DFT results

gas-phase dissociative electron attachment e⁻ + ZrCl4(thf) → ZrCl3(thf)⁻ + Cl, thf: tetrahydrofuran by r2SCAN-D4//ωB97X-D3(BJ) (remark: not checked against measurements; a ground state's spin is unsure) => thermochemical threshold energy at 0 K 4.17 eV
gas-phase dissociative electron attachment e⁻ + AlMe → Al⁻ + CH3 by ωB97M-V//ωB97X-D3(BJ) (remark: not checked against measurements) => thermochemical threshold energy at 0 K 2.80 eV
the gas-phase ion-pair formation e⁻ + MnO2 → MnO⁺ + O⁻ + e⁻ by CCSD(T)//ωB97X-D3(BJ) (remark: not checked against measurements; some of this molecule's thresholds have a large triples correction; spin-contaminated) => thermochemical threshold energy at 0 K 11.71 eV
Cl atom elimination from AlCl(SH) upon gas-phase electron capture to leave the Al(SH)⁻ anion by CCSD(T)//ωB97X-D3(BJ) (remark: not checked against measurements) => thermochemical threshold energy at 0 K 2.94 eV
gas-phase dissociative electron attachment e⁻ + SiH2(OEt) → SiH(OEt) + H⁻ by r2SCAN-D4//ωB97X-D3(BJ) (remark: not checked against measurements) => thermochemical threshold energy at 0 K 1.87 eV
gas-phase dissociative ionization e⁻ + InMe3(CO) → InMe3 + CO⁺ + 2 e⁻ by B2GP-PLYP-D3(BJ)//ωB97X-D3(BJ) (remark: not checked against measurements) => thermochemical threshold energy at 0 K 14.22 eV
gas-phase dissociative electron attachment e⁻ + c-Si5H10 → H9Si5 (SMILES [SiH]1[SiH2][SiH2][SiH2][SiH2]1) + H⁻, parent molecule: cyclopentasilane by r2SCAN-D4//ωB97X-D3(BJ) (remark: not checked against measurements) => thermochemical threshold energy at 0 K 2.78 eV
reaction SiClI(g) + e⁻ → SiCl⁺(g) + I(g) + 2e⁻ by B2GP-PLYP-D3(BJ)//ωB97X-D3(BJ) (remark: not checked against measurements) => thermochemical threshold energy at 0 K 10.20 eV
gas-phase dissociative ionization e⁻ + Ta(NtBu)F3 → Ta(NtBu)F2⁺ + F + 2 e⁻ by B2GP-PLYP-D3(BJ)//ωB97X-D3(BJ) (remark: not checked against measurements) => thermochemical threshold energy at 0 K 14.25 eV
the gas-phase dissociative electron attachment e⁻ + ZnCl(OEt) → ZnCl⁻ + OEt by r2SCAN-D4//ωB97X-D3(BJ) (remark: not checked against measurements; a structure keeps a stray imaginary mode) => thermochemical threshold energy at 0 K 1.27 eV
reaction BH2(SiH3)(g) + e⁻ → BH2(g) + SiH3⁻(g) by B2GP-PLYP-D3(BJ)//ωB97X-D3(BJ) (remark: not checked against measurements) => thermochemical threshold energy at 0 K 2.33 eV
gas-phase dissociative ionization e⁻ + Ru(allyl)I(CO)3 → RuI(CO)3 + allyl⁺ + 2 e⁻ by B2GP-PLYP-D3(BJ)//ωB97X-D3(BJ) (remark: not checked against measurements) => thermochemical threshold energy at 0 K 10.85 eV
gas-phase DEA reaction O3 + e⁻ → O2 + O⁻, parent molecule: ozone by ωB97M-V//ωB97X-D3(BJ) (remark: not checked against measurements; spin-contaminated) => thermochemical threshold energy at 0 K -0.78 eV
reaction SeO(OH)(g) + e⁻ → Se(OH)⁺(g) + O(g) + 2e⁻ by B2GP-PLYP-D3(BJ)//ωB97X-D3(BJ) (remark: not checked against measurements) => thermochemical threshold energy at 0 K 13.15 eV
gas-phase dissociative ionization e⁻ + SnCl4(thf) → SnCl4⁺ + THF + 2 e⁻, thf: tetrahydrofuran by PBE0-D3(BJ)//ωB97X-D3(BJ) (remark: not checked against measurements) => thermochemical threshold energy at 0 K 11.57 eV
gas-phase dissociative electron attachment e⁻ + MoO2(NMe2)2 → MoO(NMe2)2⁻ + O by PBE0-D3(BJ)//ωB97X-D3(BJ) (remark: not checked against measurements) => thermochemical threshold energy at 0 K 5.97 eV
the gas-phase dissociative electron attachment e⁻ + SnEt2Cl2 → SnEtCl2 + C2H5⁻ by PBE0-D3(BJ)//ωB97X-D3(BJ) (remark: not checked against measurements) => thermochemical threshold energy at 0 K 2.95 eV
gas-phase DEA reaction BF2Cl + e⁻ → BF2 + Cl⁻ by CCSD(T)//ωB97X-D3(BJ) (remark: not checked against measurements) => thermochemical threshold energy at 0 K 1.69 eV
the gas-phase dissociative ionization e⁻ + NH2F → NHF + H⁺ + 2 e⁻ by PBE0-D3(BJ)//ωB97X-D3(BJ) (remark: not checked against measurements) => thermochemical threshold energy at 0 K 17.29 eV
gas-phase dissociative electron attachment e⁻ + Se(SiMe3)F → Se(SiMe3) + F⁻ by PBE0-D3(BJ)//ωB97X-D3(BJ) (remark: not checked against measurements) => thermochemical threshold energy at 0 K 0.02 eV
ion-pair production in the gas phase (e + YCl3(CO) → CO⁺ + YCl3⁻ + e) by r2SCAN-D4//ωB97X-D3(BJ) (remark: not checked against measurements) => thermochemical threshold energy at 0 K 12.88 eV
process WF(g) + e⁻ → W(g) + F⁺(g) + 2e⁻ by ωB97M-V//ωB97X-D3(BJ) (remark: not checked against measurements; a ground state's spin is unsure) => thermochemical threshold energy at 0 K 22.89 eV
gas-phase dissociative electron attachment e⁻ + Co(CO)2(NO)(CNMe) → Co(CO)2(CNMe) + NO⁻, CNMe: methyl isocyanide by r2SCAN-D4//ωB97X-D3(BJ) (remark: not checked against measurements) => thermochemical threshold energy at 0 K 2.30 eV
the gas-phase dissociative electron attachment e⁻ + Ru(EtCp)Et(CO) → RuEt(CO)⁻ + EtCp by PBE0-D3(BJ)//ωB97X-D3(BJ) (remark: not checked against measurements; a ground state's spin is unsure) => thermochemical threshold energy at 0 K 3.24 eV